Computed values

cubic Cs2NaRhF6 [Fm-3m]; HSE06; onset of strong absorption (10 per μm) 7.435 eV; reflectance at 589 nm 4.741 %; refractive index at 589 nm 1.557; extinction coefficient at 589 nm 0.000; refractive index at 193 nm 1.759; extinction coefficient at 193 nm 0.000
cubic antiperovskite Ca3GeO, under an applied pressure of 1 GPa; r2SCAN-L; onset of strong absorption (10 per μm) 1.030 eV; reflectance at 589 nm 35.16 %; refractive index at 589 nm 3.317; extinction coefficient at 589 nm 1.351; refractive index at 193 nm 1.228; extinction coefficient at 193 nm 1.510
monoclinic MgAg2SiS2TeSe [Cc]; r2SCAN; onset of strong absorption (10 per μm) 2.170 eV; reflectance at 589 nm 24.09 %; refractive index at 589 nm 2.853; extinction coefficient at 589 nm 0.436; refractive index at 193 nm 1.998; extinction coefficient at 193 nm 1.636
tetragonal Be4HgTe5 [I-4m2]; r2SCAN; onset of strong absorption (10 per μm) 2.291 eV; reflectance at 589 nm 29.87 %; refractive index at 589 nm 3.404; extinction coefficient at 589 nm 0.144; refractive index at 193 nm 1.740; extinction coefficient at 193 nm 2.860
KNbO3 [Pm-3m]; DD-PBE0; onset of strong absorption (10 per μm) 3.577 eV; reflectance at 589 nm 16.81 %; refractive index at 589 nm 2.390; extinction coefficient at 589 nm 0.000; refractive index at 193 nm 1.763; extinction coefficient at 193 nm 2.048 [expt.: KNbO3 (Amm2): refractive index 2.3]
rhombohedral LuInC3N6 [R3]; DD-RSH-CAM; onset of strong absorption (10 per μm) 5.822 eV; reflectance at 589 nm 9.375 %; refractive index at 589 nm 1.883; extinction coefficient at 589 nm 0.000; refractive index at 193 nm 2.416; extinction coefficient at 193 nm 0.544
rhombohedral BiAlCl6 [R-3]; HSE06; onset of strong absorption (10 per μm) 4.500 eV; reflectance at 589 nm 12.93 %; refractive index at 589 nm 2.123; extinction coefficient at 589 nm 0.000; refractive index at 193 nm 1.885; extinction coefficient at 193 nm 1.492
tetragonal CO2 (carbon dioxide) [P42/mnm]; HSE06+D3; onset of strong absorption (10 per μm) 10.04 eV; reflectance at 589 nm 3.257 %; refractive index at 589 nm 1.440; extinction coefficient at 589 nm 0.000; refractive index at 193 nm 1.556; extinction coefficient at 193 nm 0.000 [expt.: CO2 (solid, Pa-3): refractive index 1.41 (at 589 nm)]
trigonal B4P2BiSb [P3m1]; HLE17; onset of strong absorption (10 per μm) 2.771 eV; reflectance at 589 nm 30.65 %; refractive index at 589 nm 3.473; extinction coefficient at 589 nm 0.155; refractive index at 193 nm 1.884; extinction coefficient at 193 nm 3.256
4H-germanium [P63/mmc], +1.5% [11-20]/[1-100] shear strain; HSE06; onset of strong absorption (10 per μm) 2.026 eV; extinction coefficient at 589 nm 0.593; refractive index at 193 nm 1.186; extinction coefficient at 193 nm 2.882 [expt.: unstrained Ge (diamond, Fd-3m): refractive index 4.1016 (single crystal, at 2058.1 nm, 300 K)]
SrBi2PbO6 [R3]; HSE06; onset of strong absorption (10 per μm) 3.131 eV; reflectance at 589 nm 17.00 %; refractive index at 589 nm 2.403; extinction coefficient at 589 nm 0.000; refractive index at 193 nm 2.509; extinction coefficient at 193 nm 1.493
orthorhombic LiAg2Cl3 [Fmmm]; DD-RSH-CAM; onset of strong absorption (10 per μm) 6.270 eV; reflectance at 589 nm 8.844 %; refractive index at 589 nm 1.847; extinction coefficient at 589 nm 0.000; refractive index at 193 nm 2.454; extinction coefficient at 193 nm 0.284
rhombohedral Sr2BaAsPO8 [R3m]; mTASK; onset of strong absorption (10 per μm) 7.746 eV; reflectance at 589 nm 6.077 %; refractive index at 589 nm 1.654; extinction coefficient at 589 nm 0.000; refractive index at 193 nm 1.830; extinction coefficient at 193 nm 0.000
Ruddlesden–Popper K3Cd2F7; PBEsol; onset of strong absorption (10 per μm) 5.309 eV; reflectance at 589 nm 4.316 %; refractive index at 589 nm 1.524; extinction coefficient at 589 nm 0.000; refractive index at 193 nm 1.608; extinction coefficient at 193 nm 0.357
cubic Ti4Co3IrBi4 [P-43m]; evGW0@r2SCAN; onset of strong absorption (10 per μm) 2.203 eV; reflectance at 589 nm 50.34 %; refractive index at 589 nm 5.877; extinction coefficient at 589 nm 0.215; refractive index at 193 nm 1.624; extinction coefficient at 193 nm 2.544
Ti2Al3InN6 [P1]; HSE06; onset of strong absorption (10 per μm) 1.216 eV; reflectance at 589 nm 37.09 %; refractive index at 589 nm 2.249; extinction coefficient at 589 nm 1.935; refractive index at 193 nm 2.410; extinction coefficient at 193 nm 2.152
rhombohedral C5N4 [R3c], +1% (11-20) biaxial strain; HSE06+D3; onset of strong absorption (10 per μm) 7.938 eV; reflectance at 589 nm 5.361 %; refractive index at 589 nm 1.603; extinction coefficient at 589 nm 0.000; refractive index at 193 nm 1.877; extinction coefficient at 193 nm 0.000
LuSc3O6 [R-3]; PBEsol; onset of strong absorption (10 per μm) 4.412 eV; reflectance at 589 nm 14.56 %; refractive index at 589 nm 2.234; extinction coefficient at 589 nm 0.000; refractive index at 193 nm 2.311; extinction coefficient at 193 nm 0.944
tetragonal NaHTe [P4/nmm]; LC-ωPBE; onset of strong absorption (10 per μm) 9.248 eV; reflectance at 589 nm 5.840 %; refractive index at 589 nm 1.637; extinction coefficient at 589 nm 0.000; refractive index at 193 nm 1.821; extinction coefficient at 193 nm 0.000
triclinic Ir8Te5S7 [P1], -2.4% (001) biaxial strain; HSE06; onset of strong absorption (10 per μm) 1.382 eV; reflectance at 589 nm 47.09 %; refractive index at 589 nm 4.855; extinction coefficient at 589 nm 1.556; refractive index at 193 nm 2.058; extinction coefficient at 193 nm 2.192
monoclinic K2Zr2O5 [C2/m]; PBEsol; onset of strong absorption (10 per μm) 5.021 eV; reflectance at 589 nm 9.673 %; refractive index at 589 nm 1.903; extinction coefficient at 589 nm 0.000; refractive index at 193 nm 2.428; extinction coefficient at 193 nm 1.061
tetragonal Ga2SiSe [I-42d]; HSE06; onset of strong absorption (10 per μm) 2.534 eV; reflectance at 589 nm 33.45 %; refractive index at 589 nm 3.736; extinction coefficient at 589 nm 0.157; refractive index at 193 nm 1.789; extinction coefficient at 193 nm 2.678
tetragonal NaLiRaSnSe4 [I-4]; M06-2X (remark: doubtful: the result may have an error that comes from the set-up or the analysis); onset of strong absorption (10 per μm) 5.911 eV; reflectance at 589 nm 11.27 %; refractive index at 589 nm 2.011; refractive index at 193 nm 2.683; extinction coefficient at 193 nm 1.188
SiCl4 [I-43m]; r2SCAN+D3(BJ); onset of strong absorption (10 per μm) 7.007 eV; reflectance at 589 nm 5.741 %; refractive index at 589 nm 1.630; extinction coefficient at 589 nm 0.000; refractive index at 193 nm 1.963; extinction coefficient at 193 nm 0.000